Crystal & Space group & System & Functional & Remark & Result \\
\hline
cubic indium oxide & - & C_{O}-C_{O} complex & DFT-HSE06 & C_O–C_O(+8) is lower with its parts further apart; C_O–C_O(+8) may not be converged; the host may rearrange around C_O(+4); a level of C_O–C_O may be missing & binding energy of the complex for C_{O}^{+4} + C_{O}^{+4} -> (C_{O}–C_{O})^{+8} (> 0 is attractive) -4.22 eV \\
zinc-blende indium phosphide & - & Zn_{In}-Si_{In} complex & DFT-r2SCAN & - & binding energy of the complex for Si_{In}^{+1} + Zn_{In}^{-1} -> (Si_{In}–Zn_{In})^{0} (> 0 is attractive) 0.26 eV \\
hafnium silicate & I41/amd & N_{O}-N_{O} complex & DFT-HSE06 & - & binding energy of the complex for N_{O}^{+1} + N_{O}^{+1} -> (N_{O}–N_{O})^{+2} (> 0 is attractive) 3.27 eV; binding energy of the complex for N_{O}^{0} + N_{O}^{+1} -> (N_{O}–N_{O})^{+1} (> 0 is attractive) 2.46 eV; binding energy of the complex for N_{O}^{0} + N_{O}^{0} -> (N_{O}–N_{O})^{0} (> 0 is attractive) 1.32 eV; binding energy of the complex for N_{O}^{-1} + N_{O}^{-1} -> (N_{O}–N_{O})^{-2} (> 0 is attractive) -0.37 eV \\
quartz (silica) & P3221 & V_{O}-F_{O} complex & DFT-HSE06 & - & binding energy of the complex for F_{O}^{+1} + V_{O}^{0} -> (F_{O}–V_{O})^{+1} (> 0 is attractive) 0.23 eV; binding energy of the complex for F_{O}^{-1} + V_{O}^{0} -> (F_{O}–V_{O})^{-1} (> 0 is attractive) 0.21 eV \\
wurtzite zinc oxide & - & Li_{Zn}-Cu_{Zn} complex & DFT-r2SCAN & Li_Zn probably holds its hole too weakly here & binding energy of the complex for Cu_{Zn}^{+1} + Li_{Zn}^{-1} -> (Cu_{Zn}–Li_{Zn})^{0} (> 0 is attractive) 0.47 eV; binding energy of the complex for Cu_{Zn}^{0} + Li_{Zn}^{-1} -> (Cu_{Zn}–Li_{Zn})^{-1} (> 0 is attractive) 0.09 eV \\
m-zirconia & - & V_{O}-Ga_{Zr} complex & DFT-HSE06 & the host may rearrange around Ga_Zr(+2) & binding energy of the complex for Fermi level at the host's own trapped hole's level (> 0 is attractive) 0.50 eV \\
fluorite calcium fluoride & - & H_{i}-La_{Ca} complex & DFT-r2SCAN & the host may rearrange around La_Ca–H_i(-2); the host may rearrange around La_Ca(-1) & binding energy of the complex for La_{Ca}^{-1} + H_{i}^{-1} -> (La_{Ca}–H_{i})^{-2} (> 0 is attractive) 0.17 eV \\
alpha-alumina & - & Y_{Al}-C_{Al} complex & DFT-HSE06 & C_Al–Y_Al(-5) can rearrange into a lower defect; C_Al–Y_Al(-5) has rearranged away from the named sites; the host may rearrange around C_Al–Y_Al(-5); C_Al–Y_Al(-5) may not be converged; the host may rearrange around C_Al(-3) & binding energy of the complex for E_F at the CBM (> 0 is attractive) 3.92 eV \\